Simulation summary

formula  symmetry  case  theory  remark  result
Hf2ZrTiN2  Amm2  (010) surface, 3.7 Å film  DFT-LDA  -  theoretical band gap 0.0 eV
In5S7  C2/m, No. 12  (110) surface plane, 10.8 Å film  HSE  -  density of states within about 0.2 eV of the Fermi level 0.232 states/eV per atom
cadmium carbodiimide  R-3m, No. 166  Hf on the Cd site (HfCd), 1 in 8  r²SCAN  -  lattice constant a 3.560 Å; lattice constant c 14.63 Å; mean distance from the doped site to its 6 nearest neighbours 2.190 Å; change in volume per atom 1.315 %
A15 niobium stannide  -  Be on the Sn site (BeSn), 1 in 8  HISS  -  density of states within about 0.4 eV of the Fermi level 0.843 states/eV per atom
CsCl-type PtSc  -  -  TM  -  density of states within about 0.2 eV of the Fermi level 0.578 states/eV per atom; mean Fermi velocity 7.728 10⁵ m/s
AlGaIn3Sb5  Imm2, No. 44  (100) surface plane, 4.5 Å film  r²SCAN  -  electron affinity 3.9 eV
Ge3SiC4  Pm, No. 6  -  r²SCAN  -  lattice constant a 4.643 Å; lattice constant b 2.869 Å; lattice constant c 7.331 Å
orthorhombic silver aluminium oxide  -  (100) surface plane, 13.4 Å film  v2-sregTM  -  ionization potential 5.3 eV
SrGeF6  R-3m  -  PET-MAD-S 1.6 (machine-learned potential)  -  elastic constant C44 27.59 GPa; Poisson's ratio (Hill average) 0.327; longitudinal speed of sound in a polycrystal 4.690 km/s; transverse speed of sound in a polycrystal 2.378 km/s; elastic Debye temperature 342.8 K
In2Ga2Al2AsSb5  P1  -  MACE-MPA-0 (machine-learned potential)  -  energy of formation -0.2 eV per atom
Zn4Cu3Pt  Pmma, No. 51  -  HSE  -  density of states within about 0.4 eV of the Fermi level 0.240 states/eV per atom
Ba3SiO5  I4/mcm  Ru substituting for Si, 1 in 4  r²SCAN  -  net spin moment of the cell 2 μB
D019 SnTi3  -  Ga on the Sn site (GaSn), 1 in 6  vdW-DF  doubtful: it includes the strain energy of another functional's geometry  substitution energy -0.1 eV
ZrMoSi  Pnma  (010) surface, 5.2 Å film  PET-OMat-S (machine-learned potential)  -  surface energy 2.4 J/m²
La6Ag5Al  -  (010) film, about 8 Å thick ({110} on the underlying cubic axes)  r²SCAN  -  work function 3.0 eV
Sn3TiSr  P63/mmc, No. 194  -  r²SCAN  -  lattice constant a 6.952 Å; lattice constant c 6.333 Å